Relaxed structures from a DFT study of the recoil ejection of F from the surface of initially bare diamond(100), with symmetric dimers (2×1), then modified (added F: 15.8 per nm²)

They can include metastable forms, forms that only their symmetry keeps from distorting, and reference structures, such as a clean host or a free molecule. Many lattices were held, and may come from another functional. Learned potentials proposed many of the starting structures, and made any amorphous part.

A slab (128 C, 16 F and 16 H atoms), relaxed in r2SCAN with the first 64 atoms held:
160
Lattice="10.0616 0 0 0 10.0616 0 0 0 22.4" pbc="T T F"
H 0.001 0.067 2
H 2.516 0.067 2
H 5.032 0.066 2
H 7.547 0.067 2
H 0.001 2.549 2.038
H 2.516 2.549 2.038
H 5.032 2.549 2.038
H 7.547 2.549 2.038
H 0 5.096 2.001
H 2.516 5.096 2.001
H 5.031 5.096 2.001
H 7.546 5.096 2.001
H 0 7.579 2.038
H 2.516 7.579 2.038
H 5.031 7.579 2.038
H 7.546 7.579 2.038
C 0.001 0.481 3.013
C 2.516 0.481 3.013
C 5.032 0.481 3.013
C 7.547 0.481 3.013
C 0.001 2.103 3.038
C 2.516 2.103 3.038
C 5.032 2.103 3.038
C 7.547 2.103 3.038
C 0.001 5.511 3.013
C 2.516 5.511 3.014
C 5.031 5.511 3.014
C 7.547 5.511 3.014
C 0 7.133 3.038
C 2.516 7.133 3.038
C 5.031 7.133 3.038
C 7.547 7.133 3.038
C 1.258 0.115 3.818
C 3.774 0.115 3.818
C 6.289 0.115 3.818
C 8.805 0.115 3.818
C 1.258 5.146 3.818
C 3.774 5.146 3.818
C 6.289 5.146 3.818
C 8.804 5.146 3.818
C 1.258 2.451 3.853
C 3.774 2.451 3.853
C 6.289 2.451 3.853
C 8.805 2.451 3.853
C 1.258 7.481 3.852
C 3.774 7.481 3.853
C 6.289 7.481 3.853
C 8.804 7.481 3.853
C 1.258 3.819 4.641
C 3.774 3.819 4.641
C 6.289 3.819 4.641
C 8.804 3.819 4.641
C 1.258 8.85 4.641
C 3.774 8.85 4.641
C 6.289 8.85 4.641
C 8.804 8.85 4.641
C 1.258 1.255 4.829
C 3.774 1.255 4.829
C 6.289 1.255 4.829
C 8.805 1.255 4.829
C 1.258 6.286 4.829
C 3.774 6.286 4.83
C 6.289 6.286 4.83
C 8.804 6.286 4.83
C 0.001 3.816 5.567
C 2.516 3.816 5.567
C 5.031 3.816 5.567
C 7.547 3.816 5.567
C 0.001 8.846 5.566
C 2.516 8.846 5.566
C 5.031 8.846 5.566
C 7.547 8.846 5.566
C 0.001 1.261 5.68
C 2.516 1.261 5.68
C 5.031 1.261 5.68
C 7.547 1.261 5.68
C 0 6.292 5.68
C 2.516 6.292 5.68
C 5.031 6.292 5.68
C 7.547 6.292 5.68
C 0.001 2.56 6.461
C 2.516 2.559 6.461
C 5.031 2.56 6.461
C 7.547 2.559 6.461
C 0.001 7.59 6.461
C 2.516 7.59 6.46
C 5.031 7.59 6.461
C 7.547 7.59 6.461
C 0.001 0.011 6.572
C 2.516 0.011 6.572
C 5.031 0.011 6.572
C 7.547 0.011 6.572
C 0.001 5.042 6.572
C 2.516 5.041 6.573
C 5.031 5.042 6.573
C 7.547 5.041 6.573
C 1.258 2.562 7.316
C 3.774 2.562 7.316
C 6.289 2.562 7.316
C 8.804 2.562 7.316
C 1.258 7.593 7.316
C 3.774 7.593 7.316
C 6.289 7.593 7.316
C 8.804 7.593 7.316
C 1.258 0.011 7.496
C 3.774 0.011 7.496
C 6.289 0.011 7.496
C 8.804 0.011 7.496
C 1.258 5.042 7.496
C 3.774 5.042 7.497
C 6.289 5.042 7.497
C 8.804 5.042 7.497
C 1.258 1.361 8.293
C 3.774 1.361 8.293
C 6.289 1.361 8.293
C 8.804 1.361 8.293
C 1.258 3.722 8.32
C 3.773 3.722 8.32
C 6.289 3.722 8.32
C 8.804 3.722 8.32
C 1.258 6.392 8.293
C 3.774 6.392 8.293
C 6.289 6.392 8.293
C 8.804 6.392 8.293
C 1.258 8.753 8.319
C 3.773 8.753 8.319
C 6.289 8.753 8.319
C 8.804 8.753 8.319
C 0.001 1.726 9.098
C 2.516 1.726 9.098
C 5.031 1.726 9.098
C 7.547 1.726 9.098
C 0.001 3.343 9.117
C 2.516 3.342 9.117
C 5.031 3.343 9.117
C 7.547 3.342 9.117
C 0.001 6.757 9.098
C 2.516 6.757 9.098
C 5.031 6.757 9.098
C 7.547 6.757 9.098
C 0.001 8.373 9.117
C 2.516 8.373 9.117
C 5.031 8.374 9.117
C 7.547 8.373 9.117
F 0.001 1.252 10.373
F 2.516 1.251 10.373
F 5.031 1.252 10.373
F 7.547 1.251 10.373
F 0.001 3.782 10.404
F 2.516 3.782 10.404
F 5.031 3.782 10.404
F 7.547 3.782 10.404
F 0.001 6.283 10.373
F 2.516 6.282 10.373
F 5.031 6.283 10.373
F 7.547 6.282 10.373
F 0.001 8.813 10.404
F 2.516 8.813 10.404
F 5.031 8.813 10.404
F 7.547 8.813 10.404
